DFT results

| compound | space group | method | mean atomic volume [A^3/atom] |
|---|---|---|---|
| trigonal NiSn2Zn | P-3m1 | PBEsol | 18.7 |